DFT results

crystal; symmetry; system; method; remark; result
one additional Cl atom incorporated in an amorphous Ir₄₅Ta₅₅ matrix; -; zero-point energy omitted, average of the model structures; RPBE on rescaled r²SCAN geometries; "not checked against measurements; the glass itself settled at a site, which makes this unsure; a most stable site has a host atom moved to another place, and a lower one may have been missed; a site's energy may be too low, if the glass itself settled; a learned potential made the glass"; absorption energy per atom at the most stable site relative to Cl₂ gas 1.17 eV
beta-Si₃N₄ (101̄0) (clean surface); -; "C atom (in C5H7O2; bonded to O and 2 C; one of 2 alike) of reacted acetylacetone (enol) (split into C5H7O2 (on Si) and H (on N)), θ = 0.76 nm⁻²"; r²SCAN on r²SCAN+rVV10 geometries; "other products may be lower; less sure, as electrons probably drifted into a level that the hole pulls down"; "Bader charge of C with the core hole (hole charge included) -0.48 e; gain in QTAIM electron population of the adsorbate due to the core hole (exaggerates the charge transfer) 0.83"
Si–O cleavage reaction Si(CH₃)₂(OH)–OSi(OH)₃ + HF₂⁻ + NH₄⁺ in water (cluster model of low-κ OSG); -; microsolvated by 3 additional H2O, c(preassociated etchant) = 1 mol/L, associative path; B3LYP-D4/C-PCM; this method missed its lab check; free energy difference at 25 °C between the two points that fix the ωB97M-V barrier (upper minus lower) 67.2 kJ/mol
a-InGaZnO₄ (cooling rate 3 K/ps); -; "Ga atom (bonded to 4 O; 2.74 Å from the defect) at an O vacancy (charge +2; the missing O was bonded to 3 Ga; nearest metals Ga at 1.6 Å, Ga at 2.1 Å, Ga at 2.7 Å, Ga at 2.7 Å and In at 3.2 Å)"; LAK on r²SCAN geometries; "such values missed their lab check; a learned potential made the glass; includes a lasting rearrangement of the glass"; NQCC C_Q for Ga-71 21.1 MHz
single ruthenium adatom on silver (111) subjected to 1.5% in-plane biaxial compression; -; -; r²SCAN+rVV10; this method missed its lab check on metal adatoms; adatom adsorption energy, E_ads = E(slab+atom) − E(slab) − E(atom) -2.614 eV
bare Cu(111); -; "C atom (in C2H5; bonded to 2 H and C, and to 3 Cu of the surface) of the adsorbed product of the step ZnEt* → Zn* + Et* (earlier: ZnEt2 dissociates at its bond to Et), coverage 1.14 per nm²"; RPBE ΔSCF on r²SCAN+rVV10 geometries; "its lab check passed, but had no case like this; the product may have lower forms"; C 1s BE (vs. E_F, one-point calibration to experiment) 283.78 eV
ordered Ga₀.₂₅Al₀.₇₅P; P4̄3m; zinc at the aluminum position, atomically ordered alloy; DD-RSH-CAM; "not converged with the cell's size; this method missed its lab check on levels"; "zero-phonon line for electron capture in charge state 0 2.31 eV; Franck–Condon shift for electron capture at charge 0 0.28 eV; average vibrational quantum for electron capture by a centre of charge 0 35 meV; lower limit of the Huang-Rhys parameter for electron capture at q = 0 8.1; classical electron capture barrier for charge state 0 3.69 eV; peak photon energy emitted if electron capture by the 0 charge state is radiative 2.03 eV"
bare Rh(111) following iodine adsorption, 1.3 × 10¹⁴ cm⁻² I added; -; in-plane supercell area: 0.75 nm2; r²SCAN+rVV10; "from a provisional projection; its electronic state is in doubt; r2SCAN+rVV10's magnetism here may be an artefact"; "back-bond strength as mean ICOHP before modification, Rh–Rh bonds that stay intact at surface Rh bonding to 1 added I -1.27 eV; post-modification mean ICOHP of surviving Rh-Rh back bonds at surface Rh bonded to 1 added I -1.19 eV"
near-interface O interstitial at Al₂SiO₅ on GaN(0001); -; 0.0 Å into the amorphous Al2SiO5 from interface 2, the N face, (000-1), of GaN against Al2SiO5, bonded to 1 Al + 3 Ga at charge +2, bonded to 1 Ga + 2 Si at charge -2; HSE; "one site in one model; this method missed its lab check"; isotropic HFCC (14N) of the atom with the largest spin population, charge state -1 38.2 MHz
polar orthorhombic (Pca21) ZrO2 with Ga on 6.25% of the cation sites and compensating vacancies on 1.56% of the O sites; -; (111) film at -1% biaxial strain, one quasi-random Zr30Ga2O63 cell, lowest unconstrained path found for polarization reversal in 32 formula units; r²SCAN+rVV10; "not checked against measurements; the polar phase is strongly distorted"; barrier height for polarization switching 18.0 meV per formula unit
surface reaction cyclo[CCCH₂CHCHCHCHCH]ad → cyclo[CCCH₂CCHCHCHCH]ad + Had on Al/Cu-terminated θ-CuAl₂(101); -; -; RPBE//rev-vdW-DF2; -; activation barrier relative to the adsorbed reactant 1.72 eV
adsorbed tin cluster of 3 atoms on clean ZrN(100); -; lowest-energy geometry found, no chemical reaction with the support; r²SCAN+rVV10; this method missed its lab check; "cluster binding energy per atom vs. separated adatoms on the surface (positive = bound) -0.18 eV; energy cost of splitting off one atom as an isolated adatom -0.23 eV; E_b/n relative to isolated gas-phase atoms (positive = bound) 3.71 eV"
amorphous 4:1:1 indium-gallium-zinc oxide; -; "O atom (bonded to 3 In; 3.18 Å from the defect) at interstitial H (charge -1; as H on metal; nearest metals Zn at 1.7 Å, In at 1.8 Å, Ga at 2.8 Å, In at 3.3 Å and In at 3.4 Å)"; HSE06 on r²SCAN geometries; "such values missed their lab check; a learned potential made the glass; usually not the lowest form at this charge"; C_Q (e²qQ/h) of ¹⁷O 5.81 MHz
polar orthorhombic (Pca21) Hf0.5Zr0.5O2 with uncompensated vacancies on 3.12% of the O sites; -; (111) film at 0% biaxial strain, one quasi-random Hf16Zr16O62 cell, lowest unconstrained path found for polarization reversal in 32 formula units; GGA-PBEsol; "not checked against measurements; a path that begins at a vacancy wasn't tried"; barrier height for polarization switching 52.8 meV per formula unit
bare GaN(10-10); -; "Si atom (in C6H16NSi; bonded to 2 H and N, and to N of the surface) of reacted SiH3(NiPr2) (split into C6H16NSi (on Ga and N) and H (on Ga)), coverage 1.01 per nm²"; r²SCAN+rVV10; other products may be lower; "interatomic distance between bonded Si and H atoms 1.47 Å; interatomic distance between bonded Si and N atoms 1.84 Å; interatomic distance of the Si-N bond (adsorbate to substrate) 1.73 Å; height above the topmost non-hydrogen atom of the adsorbate-free surface 1.7 Å"
hydroxyl-terminated β-Ga₂O₃(010), 5.8 terminal OH and 5.8 bridging OH per nm²; -; reaction O-H* + Ga(tBu)3 → O-Ga(tBu)2* + isobutane (first ligand exchange), 1.37 nm² simulation cell; HSE06-D3(BJ)//r²SCAN+rVV10; "r2SCAN+rVV10 missed its lab check on barriers; a lower path may exist"; "activation barrier from the adsorbed state 1.05 eV; ΔE‡ measured from the infinitely separated reactants -0.08 eV; energy barrier of the reverse surface reaction, from adsorbed products 2.39 eV; overall reaction barrier, maximum energy rise from any state to a subsequent state, including product desorption 1.05 eV"